Calculated properties

Formula  Space group  System  Theory  Remark  Result
ZnAl₂SnN₄  #6  -  PET-MAD-S 1.6 (machine-learned potential)  -  wavenumber of the lowest-lying optical phonon at the Brillouin zone centre (negative if imaginary) 121.0 cm-1
Au₄NiGa  #65  -  DFT (PBEsol)  -  wavenumber of the lowest-lying optical phonon at the Brillouin zone centre (negative if imaginary) 57.76 cm-1
C₂H₇ClN₄O₅  #14  at 2 GPa  PET-OMat-S+D3(BJ) (machine-learned potential)  -  wavenumber of the lowest-lying optical phonon at the Brillouin zone centre (negative if imaginary) 59.56 cm-1
LaCoIr  #74  at 20 GPa  DFT (r2SCAN)  -  wavenumber of the lowest-lying optical phonon at the Brillouin zone centre (negative if imaginary) 69.09 cm-1
Ti₂TaW₆  #12  -  DFT (PBEsol)  -  wavenumber of the lowest-lying optical phonon at the Brillouin zone centre (negative if imaginary) 123.2 cm-1
In₂GaP₂As  #71  -  PET-OMat-S (machine-learned potential)  -  wavenumber of the lowest-lying optical phonon at the Brillouin zone centre (negative if imaginary) 54.39 cm-1
C₅H₁₂N₂S  #14  at 1 GPa  HSE06+D3(BJ)  -  wavenumber of the lowest-lying optical phonon at the Brillouin zone centre (negative if imaginary) 45.52 cm-1
ordered CoPdGe₀.₅Si₀.₅  #99  -  DFT (r2SCAN)  doubtful  wavenumber of the lowest-lying optical phonon at the Brillouin zone centre (negative if imaginary) -449.2 cm-1
Mg₂TiPb  #123  -  DFT (PBEsol)  -  wavenumber of the lowest-lying optical phonon at the Brillouin zone centre (negative if imaginary) 137.5 cm-1
Co₂Pt₃Ni₃  #8  -  EAM (force field)  -  wavenumber of the lowest-lying optical phonon at the Brillouin zone centre (negative if imaginary) 59.71 cm-1
Au₈Mg₃  #12  -  DFT (PBEsol)  -  wavenumber of the lowest-lying optical phonon at the Brillouin zone centre (negative if imaginary) 45.18 cm-1
Li₄UO₅  #87  (001) biaxial strain, ε = +1.5%  N12  -  wavenumber of the lowest-lying optical phonon at the Brillouin zone centre (negative if imaginary) 145.6 cm-1; ⟨ε∞⟩ 4.185; long-wavelength index of refraction (isotropic average) 2.046; birefringence Δn (ne − no) 0.085
PdCo2Sn2  Pmma  -  MACE-MPA-0 (machine-learned potential)  -  wavenumber of the lowest-lying optical phonon at the Brillouin zone centre (negative if imaginary) 53.72 cm-1
ordered KAlSe₁.₅S₀.₅  #6  -  MACE-MPA-0 (machine-learned potential)  -  wavenumber of the lowest-lying optical phonon at the Brillouin zone centre (negative if imaginary) 41.97 cm-1
SrBa2PbTe4  P2/m  -  SevenNet-l3i5 (machine-learned potential)  -  wavenumber of the lowest-lying optical phonon at the Brillouin zone centre (negative if imaginary) 26.16 cm-1
TiZnCu  #191  -  PET-OMAD-S (machine-learned potential)  -  wavenumber of the lowest-lying optical phonon at the Brillouin zone centre (negative if imaginary) 74.55 cm-1
SbAlPAs  #8  -  MACE-MPA-0 (machine-learned potential)  -  wavenumber of the lowest-lying optical phonon at the Brillouin zone centre (negative if imaginary) 47.54 cm-1
SrCuBi  #129  -  SevenNet-0 (machine-learned potential)  -  wavenumber of the lowest-lying optical phonon at the Brillouin zone centre (negative if imaginary) -36.93 cm-1
La₂Ga₂In₂O  #139  -  SevenNet-l3i5 (machine-learned potential)  -  wavenumber of the lowest-lying optical phonon at the Brillouin zone centre (negative if imaginary) -312.4 cm-1
ZrFeC₂  #129  -  PET-OMat-S (machine-learned potential)  -  wavenumber of the lowest-lying optical phonon at the Brillouin zone centre (negative if imaginary) 106.1 cm-1
bromoform (CHBr₃)  #173  -  MACE-MPA-0+D3(BJ) (machine-learned potential)  -  wavenumber of the lowest-lying optical phonon at the Brillouin zone centre (negative if imaginary) 15.67 cm-1
AlPSiS  #156  -  DFT-LDA  -  wavenumber of the lowest-lying optical phonon at the Brillouin zone centre (negative if imaginary) 90.64 cm-1
Pt₃Cu₃Ga₂  #47  -  DFT (PBEsol)  -  wavenumber of the lowest-lying optical phonon at the Brillouin zone centre (negative if imaginary) 68.57 cm-1
LiBa₂O₆Br  #225  -  DFT-LDA  -  wavenumber of the lowest-lying optical phonon at the Brillouin zone centre (negative if imaginary) 138.6 cm-1